Computed values

formula; case; theory; remark; adsorption energy for molecular (undissociated) adsorption, negative if favorable [eV]
bare TaN(100) (cubic, distorted); "tetrakis(dimethylamido)hafnium adsorbed on a full inhibitor layer of bis(dimethylamino)dimethylsilane (bound by SiMe2(NMe2)2 → SiC4H12N* + C2H6N*; 1.3 per nm²), less one molecule per cell,, 1.54 nm² cell"; optB88-vdW//r2SCAN+rVV10; "not checked against measurements; its electronic state is in doubt; the ideal slab's distortion is peculiar to this cell"; -3.37